Within r2SCAN+rVV10, AcBi2BrO4 in P4/mmm, tetragonal is found to have a volume of 18.9 Å3/atom. Within r2SCAN+rVV10, La2ThO3I3 in C2/m is found to have a magnetic moment per atom of 0.07 μB/atom. α-BaP2Zn2 was studied in PBE, where its magnetic moment per atom equals 0.00 μB/atom. Within r2SCAN, AgPd2Se4Sn in R-3m, rhombohedral is found to have a volume of 20.5 Å3/atom. Within r2SCAN, eta-Fe3Mo3N in Fd-3m, cubic is found to have a magnetic moment per atom of 1.21 μB/atom. Within r2SCAN, Ca3Nd2Zn7 in Pbcm, orthorhombic is found to have an enthalpy of formation of -0.25 eV/atom. Within r2SCAN+rVV10, C4CuN3 in C2/c, monoclinic is found to have an enthalpy of formation of 0.49 eV/atom. Within r2SCAN+rVV10, CdCl2Cu3H6O6 in R-3m, rhombohedral is found to have a ρ_calc of 3.99 g/cc, an E_hull (compound itself excluded from the hull) of 4 meV atom⁻¹ and a cohesive energy (E_coh) of 3.67 eV/atom. rutile O2Ti in P42/mnm, tetragonal was studied in r2SCANh, where its magnetic moment per atom equals 0.00 μB/atom. BF6IS2 in P1, triclinic was studied in r2SCAN+D3, where its magnetic moment per atom equals 0.00 μB/atom. Within r2SCAN+U, CoF6K3 in P2/m, monoclinic is found to have a ρ_calc of 2.81 g/cc and an E_hull (compound itself excluded from the hull) of 51 meV atom⁻¹. In experiments on CoF6K3 (cubic, Fm-3m), the density is 3.11 g/cm³. Within r2SCAN+rVV10, CrNaS6Sn2 in P-31m, trigonal is found to have a ρ_calc of 3.59 g/cc and a cohesive energy (E_coh) of 3.86 eV/atom. Bi2CoRhZr2 in I-42d, tetragonal was studied in PBE, where its magnetic moment per atom equals 0.00 μB/atom. Within r2SCAN linear response, mean field, Cs2Fe2O3Se in R32, rhombohedral (transition: Néel) is found to have a mean-field Néel temperature T_N from linear-response theory of 1773 K. Cs2F6LuNa in Fm-3m, cubic was studied in r2SCAN0, where its magnetic moment per atom equals 0.00 μB/atom. Within HSE06, F3Fe in Im-3, cubic is found to have a theoretical energy gap of 5.56 eV. Within r2SCAN, CRu3Sc in Pm-3m, cubic is found to have a bulk modulus of 253 GPa. I2Li2O8 in P1, triclinic (gap: HSE06, wavelength: 589, thickness: 500) was studied in r2SCAN with independent particles and HSE06's gap, at 589 nm, where its optical constant n at 589 nm equals 1.78 and its 589 nm birefringence equals 0.178. NaRuAs in P21/c was studied in r2SCAN, where its magnetic moment per atom equals 0.00 μB/atom. Ba3H11Li4Rb2 in I4/mmm, tetragonal was studied in PBE, where its enthalpy of formation equals -0.42 eV/atom. Within r2SCAN+rVV10, F3LiPb in Cmcm, orthorhombic is found to have a volume of 12.6 Å3/atom. Within PBE, B2SbTi2 in P-6m2, hexagonal is found to have a volume of 12.9 Å3/atom. Within r2SCAN, CrLiO4Ti in Imma, orthorhombic is found to have a ρ_calc of 3.97 g/cc, an E_hull (compound itself excluded from the hull) of -8 meV atom⁻¹ and a cohesive energy (E_coh) of 5.84 eV/atom. Within diffusion Monte Carlo on cohesion (with LDA's fixed nodes, against r2SCAN), BaBeHP in P3m1, trigonal is found to have a diffusion Monte Carlo correction to the cohesive energy of -0.17 eV/atom.